ZB ZnO containing indium dopants on 8.33% of cation sites and compensating cation vacancies at a site fraction of 4.17%, stress-free, one quasi-random Zn42In4O48 cell
functional: DFT-LDA
remark: the same calculation in HSE06 missed its lab check
calculated band gap (counting any defect levels): 0.6 eV